DFT results

Mo(CO)4 surface species on tetragonal MoSi2(110) with Mo and Si in the outermost layer | rev-vdW-DF2 (remark: a ligand is bound by another atom than usual) | longest intra-adsorbate Mo-O bond length 2.54 angstrom | longest intra-adsorbate C-O bond length 1.21 angstrom